DFT results

Formula & Symmetry & Case & Method & Remark & Result \\
\hline
LiHf$_2$Ti & P4/mmm & - & r²SCAN & without LO-TO splitting & maximum zone-center phonon frequency (no LO-TO splitting) 368 cm⁻¹ \\
ordered Hf$_{0.5}$Zr$_{0.5}$N & P$\bar{3}$m1 & - & AM05 & - & density of states within about 0.2 eV of the Fermi energy 0.273 states/eV per atom \\
Nb$_2$ZnC & P6$_3$/mmc & -1% isotropic strain within the (10$\bar{1}$0) plane & r²SCAN & - & c 13.50 Å; mass per unit volume 7.617 g cm⁻³; average nearest-neighbour interatomic distance 2.333 Å; minimum first-shell coordination distance d$_{min}$ of C 2.169 Å; d$_{max}$ from C to its first coordination shell 2.180 Å; perpendicular strain ε$_⊥$ along the (10$\bar{1}$0) normal 0.769 % \\
LiSO$_3$F & C2/m & - & HSE06+D3(BJ) & - & ΔE$_f$ -1.94 eV/atom \\